UCoGa$_5$ (space group P4/mmm, No. 123) (biaxially strained by +1% in the (001) plane) was studied in PBEsol, where its DOS near E$_F$ (about ±0.2 eV) equals 0.625 states/eV per atom, its E$_{strained}$ − E$_{unstrained}$ equals 2.251 meV/atom and its avg. in-plane stress (+ = tension) equals 2.192 GPa.

Within TM, ScSiO (space group R-3m) is found to have a volume per atom of 14.6 Å³ per atom.

Within r2SCAN, LiSc$_4$Ru$_2$ (space group R$\bar{3}$m, No. 166) is found to have an incompressibility of 91 GPa.

Pd$_6$AuIn$_2$ (space group C2/m, No. 12) was studied in PBEsol, where its formation energy per atom equals -0.37 eV per atom.

Within SevenNet-0 (machine-learned potential), HgZnSeTe (space group P3m1, No. 156) is found to have a modulus of rigidity (Hill average) of 11.53 GPa, an E$_{Hill}$ of 31.65 GPa, an elastic modulus C$_{11}$ of 54.47 GPa, an elastic modulus C$_{12}$ of 34.34 GPa, an elastic modulus C$_{13}$ of 31.27 GPa and an elastic modulus C$_{33}$ of 70.44 GPa.

Within PBEsol+SOC, CrRh$_6$Pt (space group P4/mmm, No. 123) is found to have a DOS near E$_F$ (about ±0.2 eV) of 1.137 states/eV per atom, a max. atomic spin moment m$_s$ of 1.217 μ_B and a highest atom-resolved orbital moment m$_L$ in absolute value of 0.016 μ_B.

Within optB88-vdW, LaCoGa$_5$ (space group P4/mmm, No. 123) is found to have a DOS near E$_F$ (about ±0.2 eV) of 0.366 states/eV per atom.

Mn3Cu5 (space group P2/m) was studied in MACE-MPA-0 (machine-learned potential), where its modulus of rigidity (Hill average) equals 47.85 GPa, its E$_{Hill}$ equals 126.4 GPa, its maximum zone-centre phonon frequency ω$_{max}$ of the modelled cell equals 231.0 1/cm, its Hill-averaged Poisson ratio equals 0.320, its longitudinal sound velocity v$_l$ (polycrystalline) equals 4.834 km s⁻¹ and its polycrystalline transverse sound velocity equals 2.485 km s⁻¹.